Calculated properties

We ran HSE06 hybrid DFT on the (20-1) surface of Ag2Ga2TeS3 (space group C2) (ending in Ag over S, from the bulk band edges) and found that its ionization potential is 5.96 eV. We ran HSE06 hybrid DFT on the (101) surface of Pd2OCl2 (space group I41/amd) (ending in Cl over Pd, from the bulk band edges) and found that its ionization potential is 7.31 eV. We ran HSE06 hybrid DFT on CuInSeS (11-1) (space group Cc, No. 9) (top layer Se, then In, from the bulk band edges) and found that its ionization potential is 5.68 eV. When the (010) surface of Y2Si2O7 (space group P21/m) (ending in half a plane of Y over 2 O, from the bulk band edges) is calculated with HSE06 hybrid DFT, the ionization potential is 6.21 eV.